When grattarolaite (Fe$_{3}$O$_{3}$(PO$_{4}$)) is calculated with Boltzmann equation in r²SCAN (remark: without scattering by spins), the ratio of largest to smallest principal lattice thermal conductivity at 300 K from the phonon Boltzmann equation at the r²SCAN level is 1.01, the κ$_{lat}$ along the lowest-conductivity axis (T = 300 K, r²SCAN) is 4.36 W/m-K and the BTE-calculated mean phonon thermal conductivity κ$_{ph}$ at 300 K using the r²SCAN functional is 4.37 W/m-K.